clean (111)-oriented platinum surface, one impact of a neutral 14.3 eV Xe atom, incident at 45° from the normal, on a line that passes 1.34 Å from Pt at the top and 1.03 Å from Pt at the top, slab at 0 K, depths below the host's highest atom, negative above it | r2SCAN molecular dynamics (remark: one trajectory, not a mean) | E_kin of the slab at 89.4 fs: 0.67 eV | E_kin of the slab at 97 fs: 1.92 eV | E_kin of the slab at 131.4 fs: 3.53 eV | E_kin of the slab at 173.1 fs: 3.35 eV | E_kin of the slab at 213 fs: 2.11 eV | E_kin of the slab at 253.1 fs: 1.84 eV
F-terminated Si(100)-(2×1) (one F per dimer atom), one impact of a neutral 35 eV Ar atom, incident along the normal, aimed at a point 0.1 Å from the highest Si atom, on a line that passes 0.59 Å from F 1.5 Å above the top and 0.10 Å from Si at the top, slab at 0 K, depths below the host's highest atom, negative above it | r2SCAN molecular dynamics (remark: one trajectory, not a mean) | E_kin of the slab at 1 fs: 0.00 eV | E_kin of the slab at 6 fs: 0.00 eV | E_kin of the slab at 11 fs: 0.05 eV | E_kin of the slab at 16.4 fs: 2.48 eV | E_kin of the slab at 19 fs: 7.24 eV | E_kin of the slab at 23.9 fs: 19.08 eV
clean (100)-oriented tungsten surface, one impact of a neutral 25 eV He atom, incident along the normal, on a line that passes 1.29 Å from W at the top and 1.64 Å from W at the top, slab at 0 K, depths below the host's highest atom, negative above it | r2SCAN molecular dynamics (remark: one trajectory, not a mean) | E_kin of the slab at 12.5 fs: 0.19 eV | E_kin of the slab at 15.2 fs: 0.71 eV | E_kin of the slab at 27.4 fs: 1.32 eV | E_kin of the slab at 37.4 fs: 2.25 eV | E_kin of the slab at 38.9 fs: 2.70 eV | E_kin of the slab at 50 fs: 2.89 eV